Simulation summary

Within DD-RSH-CAM, a substitutional Ba impurity at the Y site in cubic Y2O3 (Wyck. 8a, frac. coords. 0 0 0) (remark: further charges may be stable) is found to have an emission width at 300 K (electron capture at charge 0) of 0.70 eV. Within r²SCAN with HSE06 band edges, N on O's site in BaMgO2 (Cmcm) (site 4c at 0 0.69 0.25) is found to have a zero phonon line (hole capture at charge -1) of 2.59 eV, a relaxation energy (hole capture at charge -1) of 0.89 eV, a mean phonon energy (hole capture at charge -1) of 44 meV, a lower bound on the Huang Rhys factor (hole capture at charge -1) of 20.1, a classical barrier to nonradiative capture (hole capture at charge -1) of 0.81 eV and an emission peak if radiative (hole capture at charge -1) of 1.70 eV. Within r²SCAN, orthorhombic NaNH2(101) (outermost layer H, subsurface Na) is found to have a surface energy of 0.14 J/m². Within r²SCAN, the (110) surface of full-Heusler Fe2NbAl (Fm-3m) (ending in Fe2NbAl over Fe2NbAl, from the bulk band edges) is found to have an electron affinity of 4.02 eV. Within r²SCAN+rVV10, ScHCl (R-3m, no. 166) is found to have an exfoliation energy of 15.3 meV/Å², an exfoliation energy of 27 meV/atom, a layer states at Fermi level of 0.19 per eV per atom, a layer band overlap of 0.36 eV and a layer work function of 3.75 eV. Within r²SCAN+rVV10, Sn2TeBr2 (R-3m, no. 166) is found to have a calculated layer band gap of 1.58 eV and a calculated layer band gap with spin-orbit coupling of 1.44 eV. Within r²SCAN+rVV10 with HSE06 band edges, the Se vacancy in Ag2HgSnSeS3 (Cm, no. 8) (under the most favorable growth conditions for the defect) (remark: further charges may be stable) is found to have a formation energy with Fermi level in mid gap of 1.19 eV. A La–Ta defect pair (La(Zr)–Ta(Hf)) in HfZrO4 (Pc, no. 7) (ordered alloy structure) was studied in r²SCAN (remark: some electrons of La_Zr–Ta_Hf(-4) may be the host's own; some electrons of Ta_Hf(-3) may be the host's own), where its binding energy (positive if they attract) (La_Zr(-1) + Ta_Hf(-3) → La_Zr–Ta_Hf(-4)) equals 0.05 eV.